DFT results

With transition-state theory on rev-vdW-DF2//r2SCAN+rVV10, we obtain for the reaction [C11H19O2]* + Ru(tmm)(CO)3 → [C11H19O2]Ru(tmm)(CO)2* + CO (Ru(tmm)(CO)3 = tricarbonyl(trimethylenemethane)ruthenium) at a full inhibitor layer of 2,2,6,6-tetramethyl-3,5-heptanedione (enol) (bound by Hthd → C11H19O2* + ½ H2; 1.3 per nm²) on bare Cu(111) (1.48 nm² cell, gas at 10 Pa) (remark: not checked against measurements; from a constrained structure, not a true saddle; with estimated vibrations) a common logarithm of the net per-site reaction rate in s⁻¹ at 150 °C, competition from other reactions ignored of -20.9, a common logarithm of the net per-site reaction rate in s⁻¹ at 250 °C, competition from other reactions ignored of -17.0 and a common logarithm of the net per-site reaction rate in s⁻¹ at 350 °C, competition from other reactions ignored of -14.2.

With transition-state theory on rev-vdW-DF2//r2SCAN+rVV10, we obtain for the reaction O-H* + HfCl4 → O-HfCl3* + HCl at a full inhibitor layer of pivalic acid (bound by tBuCOOH + OH* → C5H9O2* + H2O; 2.8 per nm²), less one molecule per cell, on amorphous SiO2 with 4.1 OH per 100 Å² of surface (A = 1.45 nm², P = 10 Pa) (remark: not checked against measurements; one patch of a glass that a learned potential made; the slab has a lower form; with estimated vibrations) a common logarithm of the net per-site reaction rate in s⁻¹ at 150 °C, competition from other reactions ignored of 4.1, a common logarithm of the net per-site reaction rate in s⁻¹ at 250 °C, competition from other reactions ignored of 3.6 and a common logarithm of the net per-site reaction rate in s⁻¹ at 350 °C, competition from other reactions ignored of 3.0.

Calculations on the reaction O-H* + HfCl4 → O-HfCl3* + HCl at a full inhibitor layer of bis(dimethylamino)dimethylsilane (bound by SiMe2(NMe2)2 + H* → SiC4H12N* + C2H7N; 1.8 per nm²), less one molecule per cell, on amorphous Al2O3 with 7.2 OH per nm² (1.11 nm² cell, gas at 10 Pa) with transition-state theory on rev-vdW-DF2//r2SCAN+rVV10 (remark: not checked against measurements; one patch of a glass that a learned potential made; the slab has a lower form; with estimated vibrations) yield a common logarithm of the net per-site reaction rate in s⁻¹ at 150 °C, competition from other reactions ignored of 2.0, a common logarithm of the net per-site reaction rate in s⁻¹ at 250 °C, competition from other reactions ignored of 3.8 and a common logarithm of the net per-site reaction rate in s⁻¹ at 350 °C, competition from other reactions ignored of 4.1.

Calculations on the reaction O-H* + MoCl5 → O-MoCl4* + HCl at a full inhibitor layer of (dimethylamino)trimethylsilane (bound by SiMe3(NMe2) + H* → SiC3H9* + C2H7N; 2.0 per nm²), less one molecule per cell, on β-Si3N4(0001) with 6.0 OH and 6.0 NH per nm² (1.50 nm² cell, gas at 10 Pa) with transition-state theory on rev-vdW-DF2//r2SCAN+rVV10 (remark: not checked against measurements; from a constrained structure, not a true saddle; the slab has a lower form; with estimated vibrations) yield a common logarithm of the net per-site reaction rate in s⁻¹ at 250 °C, competition from other reactions ignored of 0.2, a common logarithm of the net per-site reaction rate in s⁻¹ at 400 °C, competition from other reactions ignored of 0.0 and a common logarithm of the net per-site reaction rate in s⁻¹ at 550 °C, competition from other reactions ignored of -0.1.

With transition-state theory on rev-vdW-DF2//r2SCAN+rVV10, we obtain for the reaction H2 → H* + H* (with one H going to the surface's O) on Ru(0001)-(2×2)-O (0.25 ML, hcp sites) (A = 1.01 nm², P = 10 Pa) (remark: r2SCAN+rVV10 missed its lab check on barriers; the product can fall back, so it assumes a further step that takes 1 s; with estimated vibrations) a common logarithm of the net per-site reaction rate in s⁻¹ at 150 °C, competition from other reactions ignored of -6.9, a common logarithm of the net per-site reaction rate in s⁻¹ at 250 °C, competition from other reactions ignored of -7.6, a common logarithm of the net per-site reaction rate in s⁻¹ at 350 °C, competition from other reactions ignored of -8.1 and a common logarithm of the net per-site reaction rate in s⁻¹ at 450 °C, competition from other reactions ignored of -8.5.

With transition-state theory on ωB97M-V//r2SCAN+rVV10, we obtain for the reaction [C2F3O2]* + Hf(NMe2)4 → NMe2* + [C2F3O2]Hf(NMe2)3* (Hf(NMe2)4 = tetrakis(dimethylamido)hafnium) at a full inhibitor layer of CF3COOH (bound by CF3COOH + OH* → C2O2F3* + H2O; 4.2 per nm²), less one molecule per cell, on amorphous HfO2 with 6.7 OH per 100 Å² of surface (A = 1.19 nm², P = 10 Pa) (remark: not checked against measurements; from a constrained structure, not a true saddle; in the adsorbed product the ligand only bridges to the surface; one patch of a glass that a learned potential made; the constraint may raise the top; the product can fall back, so it assumes a further step that takes 1 s; with estimated vibrations) a common logarithm of the net per-site reaction rate in s⁻¹ at 150 °C, competition from other reactions ignored of -12.9, a common logarithm of the net per-site reaction rate in s⁻¹ at 250 °C, competition from other reactions ignored of -14.4 and a common logarithm of the net per-site reaction rate in s⁻¹ at 350 °C, competition from other reactions ignored of -15.4.

Calculations on the reaction WF6 → WF5* + F* at a full inhibitor layer of aniline (bound by aniline → C6H6N* + ½ H2; 4.5 per nm²), less one molecule per cell, on TiN(100) (clean surface) (A = 1.78 nm², P = 10 Pa) with transition-state theory on rev-vdW-DF2//r2SCAN+rVV10 (remark: not checked against measurements; from a constrained structure, not a true saddle; the adsorbed precursor is ionized, so this holds only at about one per cell; the rate leaves out the wait in a deeper state, so may be far too fast; the top may be a constrained point on the way into the layer; with estimated vibrations) yield a common logarithm of the net per-site reaction rate in s⁻¹ at 250 °C, competition from other reactions ignored of 2.1, a common logarithm of the net per-site reaction rate in s⁻¹ at 400 °C, competition from other reactions ignored of 1.7 and a common logarithm of the net per-site reaction rate in s⁻¹ at 550 °C, competition from other reactions ignored of 1.5.

With transition-state theory on r2SCAN+rVV10, we obtain for the reaction MoF6 → MoF6* (between the inhibitors) at a full inhibitor layer of acetylacetone (enol) (bound by Hacac → C5H7O2* + ½ H2; 2.7 per nm²) on W(110) (clean surface) (A = 1.48 nm², P = 10 Pa) (remark: not checked against measurements; each molecule is taken to wait as the bound ion; from a constrained structure, not a true saddle; the adsorbed precursor is ionized, so this holds only at about one per cell; the inhibitors move aside, over an unknown barrier; the product can fall back, so it assumes a further step that takes 1 s; the top may be a constrained point on the way into the layer; with estimated vibrations) a common logarithm of the net per-site reaction rate in s⁻¹ at 250 °C, competition from other reactions ignored of 3.8, a common logarithm of the net per-site reaction rate in s⁻¹ at 400 °C, competition from other reactions ignored of 2.1 and a common logarithm of the net per-site reaction rate in s⁻¹ at 550 °C, competition from other reactions ignored of -0.5.